First-principles data

formula	space group	theory	result
RuN3F2	P-1	an optimally tuned hybrid (PBE-based, with a spin-orbit correction)	computed lowest direct band gap minus fundamental band gap from the optimally tuned hybrid 0.00 eV
AlZnCdCuTe4	I-4	an optimally tuned hybrid (PBE-based, with a spin-orbit correction)	computed lowest direct band gap minus fundamental band gap from the optimally tuned hybrid 0.00 eV
beta-bismuth tantalate	-	an optimally tuned hybrid (PBE-based, with a spin-orbit correction)	computed lowest direct band gap minus fundamental band gap from the optimally tuned hybrid 0.00 eV
Hf3SiO8	P-43m	an optimally tuned hybrid (PBE-based, with a spin-orbit correction)	computed lowest direct band gap minus fundamental band gap from the optimally tuned hybrid 0.03 eV
CsIn5Te4O12Br8	P1	an optimally tuned hybrid (PBE-based, with a spin-orbit correction)	computed lowest direct band gap minus fundamental band gap from the optimally tuned hybrid 0.00 eV
AlLi2BTe4	I-4	an optimally tuned hybrid (PBE-based, with a spin-orbit correction)	computed lowest direct band gap minus fundamental band gap from the optimally tuned hybrid 0.12 eV
CdHgMgCs2Te4	I222	an optimally tuned hybrid (PBE-based, with a spin-orbit correction)	computed lowest direct band gap minus fundamental band gap from the optimally tuned hybrid 0.00 eV
BONH2	P1	an optimally tuned hybrid (PBE-based)	computed lowest direct band gap minus fundamental band gap from the optimally tuned hybrid 0.07 eV; tuned short-range Fock exchange fraction α 34.9 %; ⟨r²⟩ − ⟨r⟩² of the Wannier function used for tuning 1.22 Å²